When La3GaTe2 (space group Fddd) is calculated with r2SCAN+rVV10, the calculated band gap is 0.00 eV. When MgAu2F8 (space group P21/c) is calculated with r2SCAN+rVV10, the calculated band gap is 2.51 eV.